Computed values

When lanthanum yttrium aluminum oxide (LaYAl2O6) [#44] is calculated with DFT-PBE, the CBM effective mass is 0.84 m₀.
We ran DFT-PBEsol on indium gallium aluminum antimonide (InGa2AlSb4) [#160] and found that its E_form is -0.09 eV/atom.